Simulation summary

monoclinic LaScGe₂O₇ in C2, monoclinic by r2SCAN (remark: without LO-TO splitting) => top optical phonon 845 cm⁻¹
hexagonal Ca₂Mg₂CuP₃ in P6₃/mmc, hexagonal, negative charge carriers (e⁻) by r²SCAN + spin-orbit coupling (remark: The undoped crystal's own electrons and holes change the coefficient by 10 μV/K or more up to 10¹⁹ per cm³ at 900 K, and the second set's often at heavier doping and lower temperature too. Those values hang on the gap, and on giving electrons and holes the same relaxation time. r2SCAN usually makes a gap too narrow. HSE06 gives these bands a gap of 1.15 eV) => Seebeck coefficient at 900 K (doping 1e+18 per cm³) -189 μV/K, Seebeck coefficient at 900 K (doping 1e+19 per cm³) -443 μV/K, Seebeck coefficient at 900 K (doping 1e+20 per cm³) -274 μV/K, Seebeck coefficient at 900 K (doping 1e+21 per cm³) -123 μV/K